Computed values

| compound | space group | system | method | result |
|---|---|---|---|---|
| Sr2Ca2Cd2P2BiSb | Cm | lattice parameters set to Sr2Ca2Mg2P2BiSb values | HSE06 | average nearest-neighbor distance 2.833 Å; ⟨d⟩ from the Cd site to its 4 NNs 2.814 Å |
| MoCo4 | I4/m | - | MACE-MPA-0 (machine-learned potential) | K0 225 GPa |